Simulation summary

[DFT-HSE06] Ge•(Si₂Ge) dangling bond near the relaxed Si0.5Ge0.5(001)/SiO2 boundary, 0.9 Å into the Si0.5Ge0.5 from interface 1, total charge -1, reaction: Ge-H + H in a bond of the channel → bare Ge + H2 (remark: one path at one site in one model; the bonds that change differ from those named; this method missed its lab check): energy of the initial state relative to the neutral dangling bond alone, H2 in the gas and an electron at the conduction edge of Si0.5Ge0.5 = -0.17 eV, energy of the transition state relative to the neutral dangling bond alone, H2 in the gas and an electron at the conduction edge of Si0.5Ge0.5 = 0.28 eV, energy of the final state relative to the neutral dangling bond alone, H2 in the gas and an electron at the conduction edge of Si0.5Ge0.5 = -0.04 eV